According to CCSD(T)//ωB97X-D3(BJ), gaseous IrO2H2 (name: dihydridodioxoiridium) (remark: not checked against measurements; a ground state's spin is unsure; spin-contaminated) has a vertical photodetachment energy of the anion of 2.29 eV. At the RPBE//rev-vdW-DF2 level, CCC* dissociation into C2* and C* on the Si-terminated TaSi2(10-12) surface (remark: the surface itself rearranges) shows an ETS − EIS, with the adsorbed reactant as initial state of 1.95 eV.